Simulation summary

[HSE06] alpha-aluminium oxide, F–Zn complex (F_{O}–Zn_{Al}), charge +1, spin 1/2, about C1 symmetry, nucleus: F with 2 Al at 1.89 to 1.96 Å, part of the defect, 2.72 Å from the atom with the most spin (remark: in a test radical the isotropic part was over 25% off the all-electron value): ¹⁹F principal hyperfine coupling constant (smallest in magnitude) = -10.2 MHz, principal value of A(¹⁹F) with the second-largest magnitude = -15.8 MHz, ¹⁹F principal hyperfine coupling constant (largest in magnitude) = -17.1 MHz, core contribution to the ¹⁹F Fermi-contact hyperfine coupling = 0.94 MHz
[HSE06] monoclinic hafnium dioxide (P21/c), F–Ti complex (F_{O}–Ti_{Hf}), charge -1, spin 1, on the O site with 3 Hf at a mean 2.08 Å, about C1 symmetry, nucleus: F with 2 Hf at 2.10 to 2.22 Å and 1 Ti at 2.22 Å, part of the defect, 2.22 Å from the atom with the most spin (remark: in a test radical the isotropic part was over 25% off the all-electron value): ¹⁹F principal hyperfine coupling constant (smallest in magnitude) = -4.71 MHz, principal value of A(¹⁹F) with the second-largest magnitude = -6.69 MHz, ¹⁹F principal hyperfine coupling constant (largest in magnitude) = 10.3 MHz, core contribution to the ¹⁹F Fermi-contact hyperfine coupling = -3.64 MHz
[HSE06] 4H-carborundum, Ga–F complex (Ga_{Si}–F_{i}), 4H polytype, charge -1, spin 1/2, on the hexagonal site of Si, about C1 symmetry, nucleus: F with 2 Si at 1.79 to 1.97 Å and 1 Ga at 1.95 Å, part of the defect, 2.25 Å from the atom with the most spin (remark: this charge is never the stable one; in a test radical the isotropic part was over 25% off the all-electron value): ¹⁹F principal hyperfine coupling constant (smallest in magnitude) = 84.4 MHz, principal value of A(¹⁹F) with the second-largest magnitude = 84.9 MHz, ¹⁹F principal hyperfine coupling constant (largest in magnitude) = 410 MHz, core contribution to the ¹⁹F Fermi-contact hyperfine coupling = -72.9 MHz
[HSE06] cubic Y2O3 (Ia-3), F on O's site next to N on O's site, charge -1, spin 1/2, about C1 symmetry, nucleus: F with 4 Y at 2.30 to 2.46 Å, part of the defect, 2.32 Å from the atom with the most spin (remark: this charge is never the stable one; in a test radical the isotropic part was over 25% off the all-electron value): ¹⁹F principal hyperfine coupling constant (smallest in magnitude) = 191 MHz, principal value of A(¹⁹F) with the second-largest magnitude = 194 MHz, ¹⁹F principal hyperfine coupling constant (largest in magnitude) = 280 MHz, core contribution to the ¹⁹F Fermi-contact hyperfine coupling = -15.1 MHz
[HSE06] HfZrO4 (Pc), F on O's site next to W on Hf's site, polar orthorhombic phase, Hf and Zr in alternate (001) planes, charge -1, spin 1, on the O site with 2 Hf and 1 Zr at a mean 2.11 Å, about C1 symmetry, nucleus: F with 1 Zr at 2.29 Å, 1 Hf at 2.30 Å, 1 W at 2.32 Å and 2 O at 2.52 to 2.58 Å, part of the defect, 2.32 Å from the atom with the most spin (remark: in a test radical the isotropic part was over 25% off the all-electron value): ¹⁹F principal hyperfine coupling constant (smallest in magnitude) = 27.2 MHz, principal value of A(¹⁹F) with the second-largest magnitude = 35.6 MHz, ¹⁹F principal hyperfine coupling constant (largest in magnitude) = 53.2 MHz, core contribution to the ¹⁹F Fermi-contact hyperfine coupling = -3.42 MHz